TaNb2Mo3 [P4/mmm], (110) slab, 4.5 Å thick layer by DFT (r2SCAN) -> density of states within about 0.2 eV of the Fermi level 1.225 states/eV per atom
Mg2LaPd2 [I4/mmm], (100) slab, 6.2 Å thick layer by DFT (r2SCAN) (remark: doubtful) -> density of states within about 0.2 eV of the Fermi level 0.336 states/eV per atom
CrRh2Te4 [C2/m] by hybrid DFT (HSE06) -> density of states within about 0.2 eV of the Fermi level 0.221 states/eV per atom, spin polarisation near the Fermi level 77.34 %, largest spin moment on one atom 3.649 μB
Ta5Ru [Cmmm], (010) slab, 20.5 Å thick layer by DFT (r2SCAN) -> density of states within about 0.2 eV of the Fermi level 0.846 states/eV per atom
LaNi2In [R-3m], (11-20) slab, 8.8 Å thick layer by DFT (PBEsol) -> density of states within about 0.2 eV of the Fermi level 0.726 states/eV per atom
BaLaAu4 [P6/mmm], (11-20) surface, 9.5 Å film by hybrid DFT (HSE06) -> density of states within about 0.2 eV of the Fermi level 0.432 states/eV per atom
U3Si [I4/mcm], (101) surface, 4.8 Å film by r2SCAN+SOC -> density of states within about 0.2 eV of the Fermi level 2.368 states/eV per atom
La3IrNi2Zn3 [P-62m], (10-10) surface, 6.2 Å film by DFT (r2SCAN) -> density of states within about 0.2 eV of the Fermi level 0.691 states/eV per atom
MnGeS4 [C2/m], sheet, 2 layers by rVV10 -> density of states within about 0.2 eV of the Fermi level 0.312 states/eV per atom, spin polarisation near the Fermi level 21.85 %, largest spin moment on one atom 2.718 μB
TiFeP [P-62m], (10-10) slab, 10.2 Å thick layer by DFT (r2SCAN) (remark: doubtful) -> density of states within about 0.2 eV of the Fermi level 0.585 states/eV per atom, spin polarisation near the Fermi level -14.23 %, largest spin moment on one atom 2.700 μB
Ni8Ga2Sb, slab cut parallel to the (001) plane, thickness t ≈ 11 Å (ordered-cell indices) by vdW-DF3-opt2 -> density of states within about 0.2 eV of the Fermi level 0.888 states/eV per atom
Ti2ZnGe3 [Amm2], (110) slab, 7.7 Å thick layer by r2SCAN+D3(BJ) -> density of states within about 0.2 eV of the Fermi level 0.487 states/eV per atom
CaAu2GaAl [P4/nmm], (100) slab, 8.6 Å thick layer by hybrid DFT (HSE06) (remark: doubtful) -> density of states within about 0.2 eV of the Fermi level 0.289 states/eV per atom
NbNi3, (001) film, about 14 Å thick by DFT (PBEsol) -> density of states within about 0.2 eV of the Fermi level 0.659 states/eV per atom
NbCu2 [I4/mmm], (100) slab, 5.4 Å thick layer by hybrid DFT (HSE06) -> density of states within about 0.2 eV of the Fermi level 0.821 states/eV per atom
TbIrSi3 [I4mm] by DFT (PBEsol) -> density of states within about 0.2 eV of the Fermi level 1.603 states/eV per atom, spin polarisation near the Fermi level -83.61 %, largest spin moment on one atom 5.809 μB
Au3Ag5 [I-4m2] by HISS -> density of states within about 0.2 eV of the Fermi level 0.196 states/eV per atom
Y6Rh5Pd [Cmmm], (010) slab, 21.5 Å thick layer by DFT (r2SCAN) -> density of states within about 0.2 eV of the Fermi level 0.530 states/eV per atom
AuSn4Sb [C2/c], (001) slab, 8.8 Å thick layer by WC -> density of states within about 0.2 eV of the Fermi level 0.505 states/eV per atom
FeCo4Ge [C2/m], (100) slab, 14.9 Å thick layer by HISS (remark: doubtful: the cells may be in different spin or electronic states, so their differences needn't come from the stated change) -> density of states within about 0.2 eV of the Fermi level 0.146 states/eV per atom, spin polarisation near the Fermi level 46.98 %, largest spin moment on one atom 3.203 μB
Pd8InSn2 [Immm], (001) slab, 18.2 Å thick layer by DFT (PBEsol) (remark: doubtful) -> density of states within about 0.2 eV of the Fermi level 0.354 states/eV per atom
V5MoFe4 [P4/mmm], (110) surface, 6.2 Å film by DFT (r2SCAN) (remark: doubtful) -> density of states within about 0.2 eV of the Fermi level 0.816 states/eV per atom, spin polarisation near the Fermi level -18.47 %, largest spin moment on one atom 2.748 μB
TiVMo2N4 [P3m1] by DFT (r2SCAN) -> density of states within about 0.2 eV of the Fermi level 0.510 states/eV per atom
LiNi2Si [Fm-3m], (110) slab, 5.8 Å thick layer by optB88-vdW -> density of states within about 0.2 eV of the Fermi level 0.517 states/eV per atom
YScSe2 [R3m] by BEEF-vdW -> density of states within about 0.2 eV of the Fermi level 0.345 states/eV per atom, mean Fermi velocity 2.732 10⁵ m/s
Mg3IrAu2 [P4/mmm], (110) slab, 13.4 Å thick layer by DFT (PBEsol) -> density of states within about 0.2 eV of the Fermi level 0.400 states/eV per atom
TiMoSe4 [C2/m], nanosheet, 1 ML by r2SCAN+D3(BJ) -> density of states within about 0.2 eV of the Fermi level 0.542 states/eV per atom
Hf2Sb [I4/mmm], (001) slab, 4.7 Å thick layer by DFT-LDA -> density of states within about 0.2 eV of the Fermi level 1.310 states/eV per atom
BaPt3As [Cmcm], (100) slab, 12.7 Å thick layer by HSE12s -> density of states within about 0.2 eV of the Fermi level 0.236 states/eV per atom
TaNi5 [Cmmm], (100) slab, 9.0 Å thick layer by DFT (r2SCAN) -> density of states within about 0.2 eV of the Fermi level 0.873 states/eV per atom
Zr2Ge, (100) film, about 10 Å thick, with Ti for the outermost Zr by hybrid DFT (HSE06) -> density of states within about 0.2 eV of the Fermi level 0.590 states/eV per atom, spin polarisation near the Fermi level 4.32 %, largest spin moment on one atom 1.402 μB
Ti2RhC [R-3m], (11-20) surface, 8.9 Å film by DFT (r2SCAN) -> density of states within about 0.2 eV of the Fermi level 0.641 states/eV per atom